Computed values

According to PBEsol, Al2GaSc2N5 in I-4m2 has a me* of 0.44 mₑ.
According to r2SCAN, Sc4SrBaS4Se4 in C222 has a me* of 0.93 mₑ.
At the r2SCAN level, In2SeCl4 in I4/mmm (remark: doubtful) shows a me* of 0.88 mₑ.
According to r2SCAN+rVV10, HfSe2Br2 in C2/m has a me* of 0.63 mₑ.
According to rSCAN, GaKGe in P6_3/mmc has a me* of 0.34 mₑ.
According to LDA, Rb2K2BeAs2 in R-3m has a me* of 0.25 mₑ.
According to LDA, Ta2BaO6 in P-31m (remark: doubtful) has a me* of 2.03 mₑ.
According to r2SCAN, Tl4Hg2ClF3 in C222 has a me* of 0.30 mₑ.
According to TASK, Al2CaSe4 in I-42m has a me* of 0.36 mₑ.
At the LDA level, Al2In3P5 in I-4m2 shows a me* of 0.19 mₑ.
According to rMS-RPBEl, LiAlSe2O8 in C2/m (remark: doubtful: it relaxed to a cell whose proportions differ from the given one's by over 8%) has a me* of 0.66 mₑ.
At the r2SCAN+D3(BJ)-ATM level, Cs2MoF5 in P4/mmm (remark: not the ground state) shows a me* of 0.76 mₑ.